Computed values

With r²SCAN, we obtain for Ni$_{3}$Au$_{3}$Sn$_{2}$ (space group Pm, #6) a formation energy of 0.01 eV/atom.

Calculations on HfCrAu$_{6}$ (space group P4/mmm, #123) with MACE-MPA-0 (machine-learned potential) (remark: not the ground state) yield a formation energy of -0.09 eV/atom.